NaTlUBr6 (P-31c)
functional: HSE06
calculated band gap: 2.82 eV

Cs4KNaSb2 (P-6m2)
functional: HSE06
calculated band gap: 0.82 eV

ZrGe2O6 (P-31m)
functional: HSE06
calculated band gap: 5.33 eV

YCo2NiGa4 (R-3m)
functional: r2SCAN
calculated band gap: 0.00 eV

C7H14ClN10O6Pr (P-1)
functional: r²SCAN+rVV10
remark: 4f levels left out
calculated band gap: 4.23 eV

La2ScMg (P4mm)
functional: r2SCAN
calculated band gap: 0.00 eV

CaAg (Pnma)
functional: r2SCAN
calculated band gap: 0.00 eV

SrIn2USe4 (P2/m)
functional: HSE06
calculated band gap: 0.93 eV